{"formula": "TaMoCN", "sg": "No. 187", "case": "B on the C site, 12.5% B doping", "xc": "revTPSS", "density of states N(E) averaged over approximately E_F ± 0.4 eV [states/eV per atom]": 0.443}
{"formula": "GaAl₅As₆", "sg": "No. 12", "case": "neutral As interstitial, periodic cell with 36 atoms", "xc": "PW91", "density of states N(E) averaged over approximately E_F ± 0.4 eV [states/eV per atom]": 0.224}
{"formula": "CaHgBi", "sg": "No. 216", "xc": "DFT-PBEsol", "density of states N(E) averaged over approximately E_F ± 0.4 eV [states/eV per atom]": 0.564}
{"formula": "NiSi", "sg": "No. 59", "case": "Al on the Si site, substituted fraction x = 1/16", "xc": "DFT (LDA)", "density of states N(E) averaged over approximately E_F ± 0.4 eV [states/eV per atom]": 0.258}
{"formula": "NiAl", "sg": "No. 123", "case": "Fe on the Ni site, 25% Fe-doped, under -1% (001) epitaxial strain", "xc": "DFT-PBEsol", "density of states N(E) averaged over approximately E_F ± 0.4 eV [states/eV per atom]": 0.489, "spin polarization near the Fermi level [%]": 15.24, "total spin magnetic moment of the cell [Bohr magnetons]": 0.956, "maximum local spin moment [Bohr magnetons]": 0.907}
{"formula": "HfTiSi2", "sg": "P21/m", "xc": "DFT-PBEsol", "density of states N(E) averaged over approximately E_F ± 0.4 eV [states/eV per atom]": 0.352}
{"formula": "cubic Laves phase ZrMo₂", "case": "Y on the Zr site, substituted fraction x = 1/8", "xc": "DFT (r2SCAN)", "density of states N(E) averaged over approximately E_F ± 0.4 eV [states/eV per atom]": 0.613}
{"formula": "Si₈C₇Ge", "sg": "No. 6", "case": "N on the C site (site 1 of 7), 14.3% N doping", "xc": "DFT-PBEsol", "density of states N(E) averaged over approximately E_F ± 0.4 eV [states/eV per atom]": 0.170}
{"formula": "Ta₃W₃N₄", "sg": "No. 99", "xc": "DFT (LDA)", "density of states N(E) averaged over approximately E_F ± 0.4 eV [states/eV per atom]": 0.301}
{"formula": "Hf₄C₃N", "sg": "No. 221", "case": "neutral O interstitial, periodic cell with 32 atoms", "xc": "DFT (LDA)", "density of states N(E) averaged over approximately E_F ± 0.4 eV [states/eV per atom]": 0.178}
{"formula": "Eu₂AgCuP₂", "sg": "No. 187", "case": "neutral vacant Cu site, periodic cell with 24 atoms", "xc": "DFT-PBEsol", "density of states N(E) averaged over approximately E_F ± 0.4 eV [states/eV per atom]": 1.124, "spin polarization near the Fermi level [%]": 86.04, "total spin magnetic moment of the cell [Bohr magnetons]": 55.12, "maximum local spin moment [Bohr magnetons]": 6.532}
{"formula": "Nb₂W₂CN₃", "sg": "No. 6", "case": "Mo on the W site (next to 2 C and 4 N), substituted fraction x = 1/6", "xc": "r²SCAN+rVV10", "density of states N(E) averaged over approximately E_F ± 0.4 eV [states/eV per atom]": 0.213}
{"formula": "Si₃C", "sg": "No. 2", "case": "O on the C site, substituted fraction x = 1/8", "xc": "DFT (r2SCAN)", "density of states N(E) averaged over approximately E_F ± 0.4 eV [states/eV per atom]": 0.073}
{"formula": "ZrFePdSi₂", "sg": "No. 119", "xc": "DFT-PBE", "density of states N(E) averaged over approximately E_F ± 0.4 eV [states/eV per atom]": 0.616}
{"formula": "LiCd", "sg": "No. 227", "xc": "DFT-PBEsol", "density of states N(E) averaged over approximately E_F ± 0.4 eV [states/eV per atom]": 0.324}
{"formula": "In₂NAs", "sg": "No. 156", "case": "Cd on the In site (site 3 of 6), 5.56% Cd doping", "xc": "DFT-PBEsol", "density of states N(E) averaged over approximately E_F ± 0.4 eV [states/eV per atom]": 0.138}
{"formula": "A15 Nb3Pt", "sg": "Pm-3n", "case": "neutral Nb vacancy, 32-atom cell", "xc": "DFT (r2SCAN)", "density of states N(E) averaged over approximately E_F ± 0.4 eV [states/eV per atom]": 0.926}
{"formula": "TiWCu₂", "sg": "No. 99", "xc": "r²SCAN+rVV10", "density of states N(E) averaged over approximately E_F ± 0.4 eV [states/eV per atom]": 0.882}
{"formula": "ZrTa₂Nb₃N₆", "sg": "No. 8", "case": "neutral vacant N site (next to 5 Nb and 1 Zr), periodic cell with 36 atoms", "xc": "DFT-PBEsol", "density of states N(E) averaged over approximately E_F ± 0.4 eV [states/eV per atom]": 0.306}
{"formula": "Hf₂Zr₂C₃N", "sg": "No. 166", "xc": "TPSS", "density of states N(E) averaged over approximately E_F ± 0.4 eV [states/eV per atom]": 0.148}
{"formula": "Ti2TaRu3", "sg": "Cmmm", "xc": "PW91", "remark": "doubtful", "density of states N(E) averaged over approximately E_F ± 0.4 eV [states/eV per atom]": 0.589}
{"formula": "MnS", "sg": "No. 225", "case": "neutral vacant Mn site, periodic cell with 32 atoms", "xc": "DFT (LDA)", "density of states N(E) averaged over approximately E_F ± 0.4 eV [states/eV per atom]": 0.826, "spin polarization near the Fermi level [%]": -31.79, "total spin magnetic moment of the cell [Bohr magnetons]": 51.05, "maximum local spin moment [Bohr magnetons]": 3.227}
{"formula": "IrS₂", "sg": "No. 205", "case": "Nb on the Ir site, substituted fraction x = 1/8", "xc": "DFT-PBEsol", "remark": "doubtful", "density of states N(E) averaged over approximately E_F ± 0.4 eV [states/eV per atom]": 0.342}
{"formula": "Li3Pb", "sg": "Fm-3m", "case": "In substituting for Pb, 1 in 8", "xc": "DFT-PBEsol", "density of states N(E) averaged over approximately E_F ± 0.4 eV [states/eV per atom]": 0.321}